DFT results

Q: What does r2SCAN+rVV10 give for a wurtzite Al$_{0.67}$Sc$_{0.33}$N(0001) capacitor with short-circuited Mo(110) electrodes (8 cation planes thick, ordered alloy with zigzag chains of the rarer cation, bcc Mo strained to fit the film, abrupt single-domain model, with Ta in place of the metal of the electrode's first plane at its top interface, polarized away from the top interface) (remark: not checked against measurements)?
A: The polarization along the film normal for the mid-film geometry at zero electric field, with respect to the layered hexagonal structure is 110.5 μC cm⁻², the electric displacement D at the film center is 112.6 μC cm⁻², the relative change in out-of-plane lattice spacing from bulk to film center at the same in-plane lattice is 0.5 % and the average out-of-plane polar cation–anion displacement in the bulk is 0.50 Å.

Task: estimate the r2SCAN+rVV10 result for the Ru/o-Hf$_{0.5}$Zr$_{0.5}$O$_{2}$/Ru stack in short circuit ((111)-oriented Pca2_1 film, (0001)-oriented metal) (6 cation planes thick, ordered alloy, hcp Ru strained to fit the film, abrupt single-domain model, polarization counted from cubic fluorite, with Hf in place of all the outermost cations at its top interface, polarized away from the top interface) (remark: not checked against measurements).
Answer: zero-field P$_{z}$ of the mid-film structure (cubic fluorite reference) 35.4 μC cm⁻², electric displacement D at the film center 36.3 μC cm⁻², relative change in out-of-plane lattice spacing from bulk to film center at the same in-plane lattice 0.0 % and average out-of-plane polar cation–anion displacement in the bulk 0.17 Å

Q: What does r2SCAN+rVV10 give for a metal-ferroelectric-metal stack of (001)-oriented Pca2_1 Hf$_{0.5}$Zr$_{0.5}$O$_{2}$ and Si-terminated CoSi$_{2}$(001) at zero bias (8 cation planes thick, ordered alloy, fluorite-type CoSi2 strained to fit the film, abrupt single-domain model, polarization counted from cubic fluorite, with 1/2 O removed for each outermost cation at its top interface, polarized toward the top interface) (remark: not checked against measurements; the electrode is strained by up to 5.1%)?
A: The zero-field P$_{z}$ of the mid-film structure (cubic fluorite reference) is 53.3 μC cm⁻², the electric displacement D at the film center is 52.8 μC cm⁻² and the relative change in out-of-plane lattice spacing from bulk to film center at the same in-plane lattice is 0.0 %.

Q: What does r2SCAN+rVV10 give for a shorted capacitor of polar (Pca21) Hf0.5Zr0.5O2 (001) on Ti-ended TiN(111) and under Ta-ended TaN(111) (8 cation planes thick, ordered alloy, rock-salt TiN and rock-salt TaN strained to fit the film, abrupt single-domain model, polarization counted from cubic fluorite, polarized away from the top interface) (remark: not checked against measurements; an electrode reconstructed; the film became distorted at an interface)?
A: The zero-field P$_{z}$ of the mid-film structure (cubic fluorite reference) is 48.7 μC cm⁻², the electric displacement D at the film center is 47.0 μC cm⁻² and the relative change in out-of-plane lattice spacing from bulk to film center at the same in-plane lattice is 0.2 %.

Task: estimate the r2SCAN+rVV10 result for a shorted capacitor of polar (Pca21) Hf0.5Zr0.5O2 (001) between O-ended IrO2(100) electrodes (8 cation planes thick, ordered alloy, rutile IrO2 strained to fit the film, abrupt single-domain model, polarization counted from cubic fluorite, with 1/2 O removed and 1/2 F added for each outermost cation at its top interface, polarized toward the top interface) (remark: not checked against measurements; an electrode reconstructed; the film became distorted at an interface).
Answer: zero-field P$_{z}$ of the mid-film structure (cubic fluorite reference) 34.5 μC cm⁻², electric displacement D at the film center 29.9 μC cm⁻² and relative change in out-of-plane lattice spacing from bulk to film center at the same in-plane lattice 0.4 %

Q: What does r2SCAN+rVV10 give for the short-circuited Cr/PbTiO$_{3}$/Cr heterostructure (tetragonal P4mm film, all layers (001)-oriented) (16 cation planes thick, ending in TiO2 below and PbO above, bcc Cr strained to fit the film, abrupt single-domain model, polarized toward the top interface) (remark: not checked against measurements; carriers spilled into the film in r2SCAN+rVV10, so barriers and fields reflect a pinned band edge, not the interface)?
A: The zero-field polarization P$_{z}$ of the local structure in the middle of the film is 86.1 μC cm⁻² and the electric displacement D at the film center is 85.1 μC cm⁻².

Task: estimate the r2SCAN+rVV10 result for a shorted capacitor of polar (Pca21) HfO2 (111) between Cr(111) electrodes (6 cation planes thick, bcc Cr strained to fit the film, abrupt single-domain model, polarization counted from cubic fluorite) (remark: not checked against measurements; the electrode is strained by up to 5.6%).
Answer: zero-field P$_{z}$ of the mid-film structure (cubic fluorite reference) 37.8 μC cm⁻² and relative change in out-of-plane lattice spacing from bulk to film center at the same in-plane lattice -0.1 %

Q: What does r2SCAN+rVV10 give for a shorted capacitor of wurtzite Al0.86B0.14N (0001) between N-ended TaN(111) electrodes (8 cation planes thick, ordered alloy with zigzag chains of the rarer cation, rock-salt TaN strained to fit the film, single domain) (remark: not checked against measurements; an electrode reconstructed; an interface reacted)?
A: The polarization along the film normal for the mid-film geometry at zero electric field, with respect to the layered hexagonal structure is 140.6 μC cm⁻², the electric displacement D at the film center is 142.4 μC cm⁻² and the relative change in out-of-plane lattice spacing from bulk to film center at the same in-plane lattice is 0.2 %.

Task: estimate the r2SCAN+rVV10 result for a shorted capacitor of polar (Pca21) Hf0.5Zr0.5O2 (001) between Mo(110) electrodes (8 cation planes thick, ordered alloy, bcc Mo strained to fit the film, single domain, polarization counted from cubic fluorite, with In in place of all the outermost cations and 1/2 O removed for each outermost cation at its top interface, polarized toward the top interface) (remark: not checked against measurements; an interface reacted).
Answer: zero-field P$_{z}$ of the mid-film structure (cubic fluorite reference) 60.0 μC cm⁻², electric displacement D at the film center 61.5 μC cm⁻² and relative change in out-of-plane lattice spacing from bulk to film center at the same in-plane lattice -0.2 %

Q: What does r2SCAN+rVV10 give for a shorted metal/Al$_{0.86}$B$_{0.14}$N/metal structure ((0001)-oriented wurtzite film, Ru(0001) electrodes) (8 cation layers thick, ordered alloy with zigzag minority-cation chains, hcp Ru strained to match the film, single domain) (remark: not checked against measurements; an interface reacted)?
A: The polarization along the film normal for the mid-film geometry at zero electric field, with respect to the layered hexagonal structure is 140.2 μC cm⁻², the electric displacement D at the film center is 141.8 μC cm⁻² and the relative change in out-of-plane lattice spacing from bulk to film center at the same in-plane lattice is 0.2 %.

Q: What does r2SCAN+rVV10 give for the Au/o-ZrO$_{2}$/Au stack in short circuit ((001)-oriented Pca2_1 film, (111)-oriented metal) (t$_{FE}$ = 8 cation layers, Au (fcc) strained to the FE, abrupt interfaces, single domain, P referenced to Fm-3m fluorite) (remark: not checked against measurements; an electrode reconstructed)?
A: The zero-field P$_{z}$ of the mid-film structure (cubic fluorite reference) is 56.3 μC cm⁻², the electric displacement D at the film center is 56.8 μC cm⁻² and the relative change in out-of-plane lattice spacing from bulk to film center at the same in-plane lattice is -0.5 %.

Task: estimate the r2SCAN+rVV10 result for the Ru/o-ZrO$_{2}$/Ru stack in short circuit ((111)-oriented Pca2_1 film, (0001)-oriented metal) (6 cation planes thick, hcp Ru strained to fit the film, abrupt single-domain model, polarization counted from cubic fluorite, with 1/2 H added for each outermost cation at its top interface, polarized toward the top interface) (remark: not checked against measurements).
Answer: zero-field P$_{z}$ of the mid-film structure (cubic fluorite reference) 34.6 μC cm⁻², electric displacement D at the film center 34.9 μC cm⁻², relative change in out-of-plane lattice spacing from bulk to film center at the same in-plane lattice -0.1 % and average out-of-plane polar cation–anion displacement in the bulk 0.17 Å